## H-transfer step from adsorbed CCHCH2CH(O)CHC to the W(110) surface, CCHCH2CH(O)CHC* → CCHCH(O)CH2CC* + H*
optB88-vdW//rev-vdW-DF2 results
remark: the same calculation in rev-vdW-DF2 missed its lab check
reaction barrier measured from the adsorbed reactant: 0.60 eV

## the reaction RhCp(CO)* → Rh(Cp)* + CO* on Rh(211)
optB88-vdW//rev-vdW-DF2 results
remark: the same calculation in rev-vdW-DF2 missed its lab check
reaction barrier measured from the adsorbed reactant: 0.37 eV

## H-transfer step from adsorbed NH2NH to the Mo(321) surface, NH2NH* → NHNH* + H*
rev-vdW-DF2 results
remark: this method missed its lab check
reaction barrier measured from the adsorbed reactant: 0.80 eV

## decomposition of adsorbed Al(CH2CHCH2)(CH3)2 to adsorbed Al(CH2CHCH2)(CH3) and adsorbed CH3 on Al/Ni-terminated NiAl(110)
r²SCAN+rVV10//rev-vdW-DF2 results
remark: the same calculation in rev-vdW-DF2 missed its lab check
reaction barrier measured from the adsorbed reactant: 0.40 eV
transition-state energy referenced to the vapor-phase reactant: -1.22 eV

## reaction Ru(CH2CHCH2)(cod)* → Ru(cod)* + CH2CHCH2* on Ru(0001), cod: 1,5-cyclooctadiene
RPBE//rev-vdW-DF2 results
remark: the saddle has no imaginary mode on a rigid slab
reaction barrier measured from the adsorbed reactant: 0.08 eV

## MoO2Br* → MoOBr* + O* on the Mo/N-terminated β-Mo2N(001) surface
r²SCAN+rVV10//rev-vdW-DF2 results
remark: the same calculation in rev-vdW-DF2 missed its lab check
reaction barrier measured from the adsorbed reactant: 1.09 eV

## H-transfer step from adsorbed CH2C to the Ir(111) surface, CH2C* → CHC* + H*
r²SCAN+rVV10//rev-vdW-DF2 results
remark: the same calculation in rev-vdW-DF2 missed its lab check
reaction barrier measured from the adsorbed reactant: 1.46 eV

## Ta(C2H5)I4_ads → Ta(C2H4)I4_ads + H_ads on aluminum-terminated Al3Ta(110)
optB88-vdW//rev-vdW-DF2 results
remark: the same calculation in rev-vdW-DF2 missed its lab check
reaction barrier measured from the adsorbed reactant: 1.44 eV

## CHCC* → CH* + C2* on Si-terminated NbSi2(10-12)
RPBE//rev-vdW-DF2 results
remark: the surface itself rearranges
reaction barrier measured from the adsorbed reactant: 1.39 eV

## H-transfer step from adsorbed CH3CH2CH2CH2 to the Ni(111) surface, CH3CH2CH2CH2* → CH3CH2CH2CH* + H*
r²SCAN+rVV10//rev-vdW-DF2 results
remark: the same calculation in rev-vdW-DF2 missed its lab check
reaction barrier measured from the adsorbed reactant: 0.51 eV

## cleavage of adsorbed CCHCHCHC into CHCHCHC* and C* at the CsCl-type RuSi(110) surface terminated by Ru and Si atoms
optB88-vdW//rev-vdW-DF2 results
remark: the same calculation in rev-vdW-DF2 missed its lab check
reaction barrier measured from the adsorbed reactant: 1.65 eV

## reaction SiCl2OCH(CH2N(CH3)2)(CH3)* → dmap* + SiCl2* on Ni/Si-terminated NiSi(010) (axes b < a < c), dmap: 1-dimethylamino-2-propoxide
rev-vdW-DF2 results
remark: this method missed its lab check; the surface itself rearranges
reaction barrier measured from the adsorbed reactant: 0.61 eV

## cyclo[CCCCHCHCH]* → CCHCHCHCC* on Al-terminated Al3Ti(110)
optB88-vdW//rev-vdW-DF2 results
remark: the same calculation in rev-vdW-DF2 missed its lab check; the saddle has no imaginary mode on a rigid slab
reaction barrier measured from the adsorbed reactant: 1.09 eV

## surface dissociation step Hf(NH)Cl* + * → Hf(NH)* + Cl* on Hf/N-terminated HfN(100)
optB88-vdW//rev-vdW-DF2 results
remark: the same calculation in rev-vdW-DF2 missed its lab check; the program warned about an electronic state
reaction barrier measured from the adsorbed reactant: 0.96 eV

## CHNH2 dissociation into NH2 and CH on the Al-terminated (110) surface of γ-TiAl
r²SCAN+rVV10//rev-vdW-DF2 results
remark: the same calculation in rev-vdW-DF2 missed its lab check; the slab's lower magnetic state isn't used
reaction barrier measured from the adsorbed reactant: 0.53 eV